Calculated properties

According to DFT-r2SCAN, AuLaOTe (Cmme, #67) has an rms vibrational amplitude of La in the a direction at 298 K of 0.074 Å, an rms displacement u_rms of La along [010] at T = 298 K of 0.077 Å, an rms displacement of La along c at 298 K of 0.089 Å, an rms vibrational amplitude of Au in the a direction at 298 K of 0.156 Å, an rms displacement u_rms of Au along [010] at T = 298 K of 0.143 Å and an rms displacement of Au along c at 298 K of 0.128 Å.